First-principles data

Q: What does SevenNet-0+D3(BJ) (machine-learned potential) give for triclinic GaBrI2 in P-1 (4 GPa) (remark: without LO-TO splitting)?
A: The highest zone-center phonon frequency is 290 cm-1.

Task: estimate the r²SCAN result for tetragonal In2GaAlSb4 in I-4 (remark: without LO-TO splitting).
Answer: highest zone-center phonon frequency 308 cm-1